Computed values

SevenNet-0 (machine-learned potential) run on NpF4 [I41/amd] (remark: doubtful: it relaxed to a cell whose proportions differ from the given one's by over 8%) finished: stiffness matrix element C44 = 7.24 GPa, Voigt-Reuss-Hill Poisson ratio ν_VRH = 0.338, longitudinal sound speed in the polycrystalline material = 2.730 km/s, polycrystalline transverse sound velocity = 1.350 km/s, elastic-constant Debye temperature TD = 181.8 K
PBEsol run on PdCoSrO6 [P312, no. 149] finished: density of states N(E) averaged over approximately EF ± 0.4 eV = 0.623 states/eV per atom, degree of spin polarisation around EF = -42.80 %, maximum spin magnetic moment on a single atom = 1.173 μ_B
PBEsol run on NbTaZnPb3O9 [P3m1, no. 156] finished: E_f = -2.03 eV per atom
r2SCAN run on W2MoHfSi4 [Pmmm, no. 47] finished: density of states N(E) averaged over approximately EF ± 0.2 eV = 0.550 states/eV per atom